We ran PBE on Ba2TiNbO6 in P4/mmm, tetragonal and found that its density of electronic states g(E) within roughly 0.2 eV on either side of the Fermi level is 0.225 states/eV per atom. When TiSi (titanium monosilicide) in Cmmm, orthorhombic (uniaxially strained by -1% along [100]) is calculated with PBE, the density of electronic states g(E) within roughly 0.2 eV on either side of the Fermi level is 0.579 states/eV per atom, the energy difference ΔE with respect to the unstrained lattice is 0.514 meV atom⁻¹ and the uniaxial normal stress (compression negative) is -1.123 GPa. We ran AM05 on C40 niobium disilicide in P6422, hexagonal (uniaxially strained by -1.5% along [1-100]) and found that its density of electronic states g(E) within roughly 0.2 eV on either side of the Fermi level is 0.399 states/eV per atom. We ran LDA on NbReS4 in P-6m2, hexagonal and found that its density of electronic states g(E) within roughly 0.2 eV on either side of the Fermi level is 0.760 states/eV per atom. When SrAl2Si2 in P-3m1, trigonal ((0001) plane strained biaxially by +3%, remaining dimensions unchanged) is calculated with PBE, the density of electronic states g(E) within roughly 0.2 eV on either side of the Fermi level is 0.158 states/eV per atom, the energy difference ΔE with respect to the unstrained lattice is 18.77 meV atom⁻¹ and the direction-averaged in-plane stress σ_ip (positive for tension) is 4.083 GPa. We ran PBEsol on monoclinic barium bismuthate in C2/m, monoclinic (remark: doubtful) and found that its density of electronic states g(E) within roughly 0.2 eV on either side of the Fermi level is 0.045 states/eV per atom. When TiTa in P3m1, trigonal (under 1.5 GPa) is calculated with PBEsol, the density of electronic states g(E) within roughly 0.2 eV on either side of the Fermi level is 1.435 states/eV per atom. We ran LDA on GeSe2 (germanium diselenide) in P-3m1, trigonal and found that its density of electronic states g(E) within roughly 0.2 eV on either side of the Fermi level is 0.320 states/eV per atom, its average Fermi velocity is 3.649 10⁵ m/s, its G_H is 16.58 GPa, its polycrystalline Young's modulus (Hill) is 43.91 GPa, its elastic stiffness constant C11 is 113.1 GPa and its elastic stiffness constant C12 is 42.37 GPa. As measured, GeSe2 (amorphous) has a shear modulus of 11 GPa and a Young's modulus of 27.5 GPa. When Mn3NiZn4 in Cmmm, orthorhombic is calculated with WC, the density of electronic states g(E) within roughly 0.2 eV on either side of the Fermi level is 0.701 states/eV per atom, the degree of spin polarisation around E_F is -48.42 % and the largest local magnetic moment (spin contribution) is 3.090 Bohr magnetons. When Ca3In in Fm-3m is calculated with rSCAN, the density of electronic states g(E) within roughly 0.2 eV on either side of the Fermi level is 0.656 states/eV per atom and the average Fermi velocity is 4.286 10⁵ m/s. We ran r2SCAN on Ru2AsSe in Pmm2, orthorhombic and found that its density of electronic states g(E) within roughly 0.2 eV on either side of the Fermi level is 0.535 states/eV per atom and its average Fermi velocity is 3.403 10⁵ m/s. We ran PBE on Mo4N3 in I4/mmm, tetragonal (under 4 GPa) and found that its density of electronic states g(E) within roughly 0.2 eV on either side of the Fermi level is 0.915 states/eV per atom. When VPtSSe3 in P3m1, trigonal (-4.5% (0001) biaxial strain) is calculated with PBE, the density of electronic states g(E) within roughly 0.2 eV on either side of the Fermi level is 0.433 states/eV per atom, the degree of spin polarisation around E_F is 42.00 % and the largest local magnetic moment (spin contribution) is 1.108 Bohr magnetons. When Mn3Co3Sn2 in Amm2, orthorhombic (-2% (001) biaxial strain) is calculated with PBE, the density of electronic states g(E) within roughly 0.2 eV on either side of the Fermi level is 1.163 states/eV per atom, the degree of spin polarisation around E_F is -32.47 %, the largest local magnetic moment (spin contribution) is 2.289 Bohr magnetons, the energy difference ΔE with respect to the unstrained lattice is 6.604 meV atom⁻¹ and the direction-averaged in-plane stress σ_ip (positive for tension) is -3.359 GPa. We ran PBEsol on β-zirconium and found that its density of electronic states g(E) within roughly 0.2 eV on either side of the Fermi level is 1.669 states/eV per atom and its average Fermi velocity is 4.299 10⁵ m/s. When FeSi in Fm-3m is calculated with r2SCAN (remark: not the ground state), the density of electronic states g(E) within roughly 0.2 eV on either side of the Fermi level is 0.970 states/eV per atom, the average Fermi velocity is 5.117 10⁵ m/s, the degree of spin polarisation around E_F is -52.30 % and the largest local magnetic moment (spin contribution) is 2.590 Bohr magnetons. We ran AM05 on GaAlNAs in P3m1 (+1.5% uniaxial strain along [0001]) and found that its density of electronic states g(E) within roughly 0.2 eV on either side of the Fermi level is 0.110 states/eV per atom. When a sheet of ordered VS1.5Se0.5 (strained +1% along both in-plane axes) is calculated with PBEsol, the density of electronic states g(E) within roughly 0.2 eV on either side of the Fermi level is 0.530 states/eV per atom, the degree of spin polarisation around E_F is -21.74 %, the largest local magnetic moment (spin contribution) is 0.746 Bohr magnetons, the energy difference ΔE with respect to the unstrained lattice is 1.903 meV atom⁻¹ and the mean in-plane 2D stress (positive = tensile) is 1.217 N/m. When WMo2C3 in P-6m2, hexagonal (under 6 GPa) is calculated with r2SCAN, the density of electronic states g(E) within roughly 0.2 eV on either side of the Fermi level is 0.177 states/eV per atom. When TaC (tantalum carbide) in P63/mmc, hexagonal is calculated with r2SCAN, the density of electronic states g(E) within roughly 0.2 eV on either side of the Fermi level is 0.426 states/eV per atom. We ran LDA on GaAlAsBi in R3m, rhombohedral and found that its density of electronic states g(E) within roughly 0.2 eV on either side of the Fermi level is 0.063 states/eV per atom. When 1T-vanadium disulfide (in the unit cell of PtS2) is calculated with TPSS, the density of electronic states g(E) within roughly 0.2 eV on either side of the Fermi level is 0.957 states/eV per atom, the average Fermi velocity is 1.816 10⁵ m/s, the degree of spin polarisation around E_F is 84.96 % and the largest local magnetic moment (spin contribution) is 1.252 Bohr magnetons. When Fe4PtNi3 in C2/m, monoclinic is calculated with vdW-DF-C09, the density of electronic states g(E) within roughly 0.2 eV on either side of the Fermi level is 0.611 states/eV per atom, the degree of spin polarisation around E_F is -38.57 % and the largest local magnetic moment (spin contribution) is 2.647 Bohr magnetons. We ran revPBE+D3(BJ) on InGa2N2As in P3m1, trigonal and found that its density of electronic states g(E) within roughly 0.2 eV on either side of the Fermi level is 0.110 states/eV per atom.